DFT results

| Crystal | Space group | Functional | Mean Bader basin volume (Ba) [Å³] | Mean Bader basin volume (C) [Å³] | Mean Bader basin volume (N) [Å³] | Mean Bader basin volume (F) [Å³] |
|---|---|---|---|---|---|---|
| Ba2(CN2)F2 | P-3m1 | DFT (r2SCAN) | 25.8 | 8.8 | 21.5 | 16.5 |